DFT results

formula & symmetry & case & functional & remark & result \\
\hline
Al$_3$Pd$_2$Ti & No. 123 & - & r²SCAN & - & average volume per atom 14.8 Å³ per atom \\
AlO$_4$SmSr(110) surface & No. 107 & - & r²SCAN & - & surface energy per unit area 1.40 J m⁻² \\
MnNiO$_6$Pr$_2$ double perovskite & - & - & derived from displacements and Berry phases for the dielectric response (r2SCAN+U) & - & average frequency ω$_{avg}$ of the polar lattice vibrations 230 1/cm \\
Cs2Te3 & Cmc21 & - & r²SCAN & - & G-modulus 6 GPa; E-modulus 16 GPa \\
half-Heusler NiSnTh & - & - & AMSET without the carriers' screening of phonons (r2SCAN's bands fitted to HSE06's, with spin-orbit coupling) & - & hole mobility at 300 K (AMSET) 1051 cm²/(V s); (S²σ)_max for hole doping (AMSET, T = 300 K) 67.4 μW/(cm K²); Seebeck coefficient calculated with AMSET at 300 K and a hole concentration of 10¹⁹ cm⁻³ 232 uV/K; peak p-type ZT at 300 K with an assumed lattice thermal conductivity 1.01; hole mobility μ$_h$ at 300 K along the second-highest-mobility axis (AMSET) 1051 cm²/(V s); intrinsic hole–polar-phonon scattering rate at 300 K 6.3 per ps \\
NdIrGe & Pnma & (201) surface & r²SCAN & - & surface energy per unit area 1.16 J m⁻² \\
AgIn$_3$P$_2$Te$_2$ & No. 115 & - & r2SCAN+rVV10 & - & ρ 5.47 g cm⁻³; energy relative to competing phases 25 meV atom⁻¹; cohesive energy 3.22 eV/atom \\
Chevrel-phase Mo$_6$S$_8$Sm(10-11) surface & - & - & r²SCAN & perhaps lowered by a distortion & surface energy per unit area 0.70 J m⁻² \\